Simulation summary

Crystal & Space group & Case & Functional & Remark & Result & measured \\
\hline
InAlP2 & P-4m2 & Cr on In's site & r2SCAN with HSE06 band edges & less sure for a partly filled d or f shell; this method missed its lab check & transition level above valence band (+1/0) 0.50 eV; transition level below conduction band (+1/0) 1.76 eV; transition level above valence band (0/-1) 1.26 eV; transition level below conduction band (0/-1) 1.00 eV & - \\
wurtzite AlN & - & substitutional Li on the Al site (LiAl), overall spin moment 1 μB when the defect charge is -1, 0 μB when it is -2 & HISS & this method missed its lab check & transition level above valence band (-1/-2) 2.27 eV; transition level below conduction band (-1/-2) 4.35 eV & - \\
baddeleyite (ZrO₂) & - & La–N complex (LaZr–NO), energetically preferred configuration in each charge state & DD-r2SCAN & its two charges lie on unlike sites or axes; not checked against measurements & transition level above valence band (+1/0) 2.49 eV; pressure coefficient of the transition level's height above the valence band (+1/0) -22 meV/GPa; pressure coefficient of the transition level's depth below the conduction band (+1/0) 24 meV/GPa & - \\
t-HfO₂ & - & substitutional vanadium on the Hf site & r2SCAN with HSE06 band edges & less sure for a partly filled d or f shell; the host's gap may be too narrow; this method missed its lab check & transition level above valence band (-1/-2) 4.72 eV; transition level below conduction band (-1/-2) 1.65 eV & - \\
MgO & Fm-3m & Zr on Mg's site, net spin 1 μB at charge +1 and 2 μB at charge 0 & HISS & this method missed its lab check & transition level above valence band (+1/0) 6.57 eV; transition level below conduction band (+1/0) 1.24 eV & - \\
4H-SiC & - & substitutional Al on the C site (AlC), hexagonal C site, spin moment 1 μB in charge state 0 and 0 μB in charge state -1, metastable in charge state -1 & DFT-r2SCAN & the same atoms are lower as another defect; this method missed its lab check & transition level above valence band (0/-1) 1.53 eV; transition level below conduction band (0/-1) 1.08 eV & SiC (4H, P63mc): defect level above the valence band = 0.24 eV (for Al, acceptor, activation energy, approximate), defect level above the valence band = 0.2 eV (for Al, acceptor) \\
Al3 In1 P4 & P-43m & C interstitial defect (Cᵢ), alloy with ordered site occupancies & DD-RSH-CAM & a lower state may be missing; this method missed its lab check & transition level above valence band (+1/0) 1.47 eV; transition level below conduction band (+1/0) 1.07 eV; transition level above valence band (0/-1) 1.83 eV; transition level below conduction band (0/-1) 0.72 eV & - \\
interstitial Rh in amorphous TiSi₂O₆ & - & averaged over cells with only the lowest-energy site of each counted & PBEsol on r2SCAN geometries & not checked against measurements; a learned potential made the glass & transition level above valence band (+3/+2) 0.86 eV; transition level above valence band (0/-1) 2.67 eV & - \\
Mg1 O2 Zn1 & Pmc2₁ & substitutional Pt on the Mg site (PtMg), alloy with ordered site occupancies & DD-RSH-CAM & spin-orbit coupling matters here, and is left out; less sure for a partly filled d or f shell; the host's gap may be too wide & transition level above valence band (0/-1) 4.34 eV; transition level below conduction band (0/-1) 1.40 eV; transition level above valence band (-1/-2) 5.04 eV; transition level below conduction band (-1/-2) 0.69 eV & - \\
bixbyite Sc₂O₃ & - & substitutional Rh on the Sc site (RhSc), Wyckoff 8a site, 6-fold coordinated by O, mean neighbour distance 2.12 Å & DFT-HSE06 & less sure for a partly filled d or f shell; a charge may not be stable; the carriers may be the host's own; the host's gap may be too narrow & transition level above valence band (+4/+2) 0.05 eV; transition level below conduction band (+4/+2) 5.67 eV & - \\
interstitial Ti in amorphous Si₂N₂O & - & averaged over cells with only the lowest-energy site of each counted & DD-PBE0 on r2SCAN geometries & not checked against measurements; a learned potential made the glass; the guest binds to a flaw of the glass in some cells & transition level above valence band (+1/0) 3.57 eV & - \\
1T-ZrS₂ (monolayer, free-standing), defect: O adatom & - & - & DFT-HSE06 & the same atoms are lower as another defect; one charge is never the lowest in HSE06 (negative U); such values missed their lab check & transition level above valence band (0/-1) 2.16 eV; transition level below conduction band (0/-1) -0.11 eV; transition level relative to the vacuum level (0/-1) -4.95 eV; transition level above valence band (-1/-2) 1.99 eV; transition level below conduction band (-1/-2) 0.07 eV; transition level relative to the vacuum level (-1/-2) -5.12 eV & - \\
alpha-Al₂O₃ & - & Ir interstitial defect (Irᵢ), energetically preferred configuration in each charge state & DFT-HSE06 & not checked against measurements & transition level above valence band (+2/+1) 4.55 eV; pressure coefficient of the transition level's height above the valence band (+2/+1) 7 meV/GPa; pressure coefficient of the transition level's depth below the conduction band (+2/+1) 44 meV/GPa & - \\
α-GaN & - & Be–Mg complex (BeGa–MgGa), overall spin moment 0 μB when the defect charge is 0, 1 μB when it is -1 & DFT-r2SCAN & one charge is never the lowest (negative U); the spin is unsure; one charge would lose its carrier to a band; this method missed its lab check & transition level above valence band (0/-1) -0.54 eV; transition level below conduction band (0/-1) 2.91 eV & - \\
tetragonal SrTiO₃ & I4/mcm & substitutional Rh on the Ti site (RhTi), overall spin moment 2 μB when the defect charge is +1, 1 μB when it is 0 & DD-r2SCAN & depends on the cell's size; may include a distortion of the host itself & transition level above valence band (+1/0) 1.16 eV; transition level below conduction band (+1/0) 2.59 eV & - \\
zincblende BAs & - & substitutional Sb on the B site (SbB), overall spin moment 1 μB when the defect charge is +1, 0 μB when it is 0 & HISS & this method missed its lab check & transition level above valence band (+1/0) 1.63 eV; transition level below conduction band (+1/0) 0.52 eV & - \\
C1 N4 Si2 & Aea2 & substitutional Y on the Si site (YSi) & DD-RSH-CAM & the carriers may be the host's own; a charge may not be stable; this method missed its lab check & transition level above valence band (+3/+2) 1.47 eV; transition level below conduction band (+3/+2) 5.99 eV; transition level above valence band (+2/0) 1.54 eV; transition level below conduction band (+2/0) 5.92 eV & - \\
Ge4 S3 Se1 & P-1 & Ti interstitial defect (Tiᵢ), alloy with ordered site occupancies & DFT-HSE06 & a lower state may be missing; less sure for a partly filled d or f shell; a charge may not be stable; this method missed its lab check & transition level above valence band (-1/-2) 1.48 eV; transition level below conduction band (-1/-2) 0.16 eV & - \\
S3 Se1 Zn4 & P-43m & substitutional C on the Se site (CSe), alloy with ordered site occupancies & G₀W₀@r2SCAN + r2SCAN relaxation energies & the host's gap may be too narrow; not converged with the cell's size; not checked against measurements & transition level above valence band (-1/-2) 1.94 eV & - \\
zinc-blende ZnS & F-43m & Ti on Zn's site, net spin 1 μB at charge +1 and 2 μB at charge 0 & DFT-HSE06 & - & transition level above valence band (+1/0) 1.88 eV; transition level below conduction band (+1/0) 1.50 eV & - \\
anatase (TiO₂) & - & substitutional Co on the Ti site (CoTi), overall spin moment 2 μB when the defect charge is +1, 1 μB when it is 0 & DD-r2SCAN & the same atoms are lower as another defect; the host itself traps this carrier about as well & transition level above valence band (+1/0) 1.06 eV; transition level below conduction band (+1/0) 2.91 eV & - \\
CuAu-ordered GaAlAs2 & P-4m2 & interstitial Pd, an ordered alloy & G₀W₀@r2SCAN + r2SCAN relaxation energies & a lower state may be missing; less sure for a partly filled d or f shell; not converged with the cell's size; not checked against measurements & transition level above valence band (+1/0) 0.10 eV & - \\
an extra Rh atom in amorphous As2Se3 & - & mean over cells' lowest sites & HSE06 on r2SCAN geometries & not checked against measurements; a learned potential made the glass; the guest binds to a flaw of the glass in some cells & transition level above valence band (+3/+1) 0.37 eV; transition level above valence band (+1/-1) 0.92 eV & - \\
interstitial Al in amorphous GeSe₂ & - & averaged over cells with only the lowest-energy site of each counted & HSE06 on r2SCAN geometries & not checked against measurements; a learned potential made the glass; the guest binds to a flaw of the glass in some cells; a charge between them is left out, as it didn't stay on the guest; inside a band & transition level above valence band (+3/+1) -0.18 eV & - \\
rhombohedral YOF & - & Ni interstitial defect (Niᵢ) & r2SCAN with HSE06 band edges & a lower state may be missing; less sure for a partly filled d or f shell; an unsure finite-size correction; the carriers may be the host's own; a charge may not be stable; the host's gap may be too narrow & transition level above valence band (+4/+3) 0.41 eV; transition level below conduction band (+4/+3) 6.23 eV; transition level above valence band (+3/+2) 0.90 eV; transition level below conduction band (+3/+2) 5.74 eV & - \\
FeSi-type RuSi & P213 & interstitial Mn & r2SCAN with HSE06 band edges & an unsure finite-size correction; a lower state may be missing; spin-orbit coupling matters here, and is left out; less sure for a partly filled d or f shell; a charge may not be stable; this method missed its lab check & transition level above valence band (0/-1) 0.55 eV; transition level below conduction band (0/-1) 0.19 eV & - \\
adatom of Ni on free-standing puckered monolayer SnS & - & - & dielectric-dependent range-separated hybrid r2SCAN & the same atoms are lower as another defect; a charge is only barely stable; such values missed their lab check & transition level above valence band (0/-1) 2.40 eV; transition level below conduction band (0/-1) 0.68 eV; transition level relative to the vacuum level (0/-1) -3.27 eV & - \\
quartz (SiO₂) & P3₂21 & B–Cu complex (B_Si–Cuᵢ), net spin moment: 1 μB for charge -1, 0 μB for charge -2, metastable defect configuration for charge -2 & DD-r2SCAN & one charge is never the lowest (negative U) & transition level above valence band (-1/-2) 8.50 eV; transition level below conduction band (-1/-2) 2.08 eV & - \\
Ga1 In1 O4 Zn1 & P2/m & N–Sn complex (NO–SnIn), cation-ordered model, In site with 6 nearest-neighbour O averaging 2.19 Å, O site with 1 Ga and 3 In nearest neighbours averaging 2.15 Å, net spin moment 1 μB for charge +1 and 0 μB for charge 0 & DFT-HSE06 & the pair isn't bound at some charges & transition level above valence band (+1/0) 0.96 eV; transition level below conduction band (+1/0) 2.06 eV & - \\
A-type La₂O₃ & - & O self-interstitial (Oᵢ), net spin moment: 0 μB for charge 0, 1 μB for charge -1, metastable defect configuration for charge 0 & DFT-HSE06 & one charge is never the lowest (negative U) & transition level above valence band (0/-1) 2.20 eV; transition level below conduction band (0/-1) 3.04 eV & - \\
zincblende SiGe & - & Ga–vacancy complex (GaSi–VGe), ordered compound, not a random alloy, M_tot(q = 0) = 1 μB, M_tot(q = -1) = 2 μB & DD-r2SCAN & the same atoms are lower as another defect; the spin is unsure & transition level above valence band (0/-1) 0.40 eV; transition level below conduction band (0/-1) 0.70 eV & - \\
GaAl7N8 & Cm & Sr on Ga's site, an ordered alloy & DD-RSH-CAM & a lower state may be missing; this method missed its lab check & transition level above valence band (+2/+1) 0.80 eV; transition level below conduction band (+2/+1) 5.19 eV; transition level above valence band (+1/0) 1.28 eV; transition level below conduction band (+1/0) 4.71 eV; transition level above valence band (0/-1) 2.02 eV; transition level below conduction band (0/-1) 3.97 eV & - \\